Simulation summary

[r²SCAN] LaInZnTe3 (lanthanum indium zinc telluride) (space group #11) (remark: without LO-TO splitting): top optical phonon = 179 cm-1
[HSE03] RbK2I3 (rubidium potassium iodide) (space group #164): calculated band gap = 4.6 eV
[mBEEF] MgCdHg2Se4 (magnesium cadmium mercury selenide) (space group #99): density of states within about 0.4 eV of the Fermi level = 0.337 states/eV per atom
[HSEsol] Sr-Al-Sn compound Sr2Al3Sn (space group #166): density of states within about 0.4 eV of the Fermi level = 0.334 states/eV per atom
[SevenNet-0 (machine-learned potential)] VCo2NiSi5 (vanadium cobalt nickel silicide) (space group #156) (remark: without LO-TO splitting): top optical phonon = 368 cm-1
[r²SCAN] CaCu4Zn4 (space group I4/m), (101) surface, 3.8 Å film: surface energy = 1.1 J/m2
[LDA] In2Ga3As4Sb (space group I-4m2), (100) surface, 8.4 Å film: ionization energy = 4.6 eV
[PBEsol] Fe-Pt compound Fe3Pt, (100)-oriented film, about 7 Å thick, with Mo for the outermost Fe: density of states within about 0.2 eV of the Fermi level = 1.130 states/eV per atom, spin polarisation near the Fermi level = -8.30 %, largest spin moment on one atom = 2.559 μB
[HISS] CsK2Br3 (cesium potassium bromide) (space group #71), (010) slab, 13.7 Å film: calculated smallest direct gap = 5.874 eV
[rev-vdW-DF2] SrCa2YSe4 (space group P2/m), neutral Sr-on-Ca antisite (site 2 of 2), 32-atom cell: density of states within about 0.4 eV of the Fermi level = 0.268 states/eV per atom
[r2SCAN+D3(BJ)-ATM] Fr2ThI6 (francium thorium iodide) (space group #164), (0001) slab, 13.7 Å film: calculated smallest direct gap = 3.538 eV
[r2SCAN+SOC] Au8Sb (space group I4/mmm), (100) surface, 8.9 Å film (remark: doubtful): density of states within about 0.2 eV of the Fermi level = 0.341 states/eV per atom
[HSE06] BaRh2Sb (barium rhodium antimonide) (space group #166), (11-20) slab, 9.0 Å film (remark: doubtful: it includes the strain energy of another functional's geometry): surface energy = 1.0 J/m2
[r²SCAN] ordered CdSe0.6Te0.4 (space group #119), neutral missing Se atom (VSe) (site 2 of 2), 30-atom cell, from the pure elements (remark: doubtful: it includes the strain energy of another functional's geometry): defect formation energy = 2.8 eV
[LDA] Mg-Y-Pt compound MgYPt2 (space group #225), (110) slab, 9.4 Å film: work function = 3.7 eV
[SG4] Ba-Sr-Ca compound Ba3Sr2Ca (space group #65) (remark: doubtful: it includes the strain energy of another functional's geometry): energy of formation = 0.0 eV/atom
[r2SCAN+D3(BJ)] As2La2O2TiZn (space group #115): calculated band gap = 0.0 eV
[PBEsol] CGe4 (space group #166): lowest optical phonon at the zone centre (negative if imaginary) = 47.80 cm⁻¹
[HSEsol] Y3PdAl3Si2 (yttrium palladium aluminum silicide) (space group #189), (10-10) slab, 5.9 Å film: density of states within about 0.2 eV of the Fermi level = 0.281 states/eV per atom
[GAM] CsZnTlF4 (cesium zinc thallium fluoride) (space group #42): calculated band gap = 4.1 eV
[PBEsol+U] benitoite-type BaO9Si4, Se-for-Si substitution (SeSi) (6-fold site), 1 in 8: calculated widest gap near the Fermi level = 4.233 eV, calculated gap between filled and empty levels = 4.233 eV
[PBEsol] Cl6GeRbSc (space group #149), (11-20) slab, 13.3 Å film: calculated smallest direct gap = 3.101 eV
[SCAN] In2Ga3Al3Sb8 (indium gallium aluminum antimonide) (space group #1): calculated gap between filled and empty levels = 0.189 eV
[PBEsol] Mn-Cu-Zn compound MnCu14Zn (space group #38): density of states within about 0.4 eV of the Fermi level = 0.412 states/eV per atom, spin polarisation near the Fermi level = -27.52 %, largest spin moment on one atom = 3.477 μB